The recoil ejection of SiH from the surface of Si(111), with one H on each top Si atom (kick 25° from the outward normal at a random open azimuth to the group SiH as a whole, which has 3 Si-Si bonds to the surface and whose Si lies 1.50 Å below the highest atom, 1.15 nm² cell at 0 K, one trajectory after a recoil of 10.03 eV) was studied in r2SCAN molecular dynamics, where its F_restoring on SiH at t = 93.36 fs equals 0.47 eV/Å, its F_restoring on SiH at t = 119.26 fs equals 0.38 eV/Å and its F_restoring on SiH at t = 149.94 fs equals 0.19 eV/Å.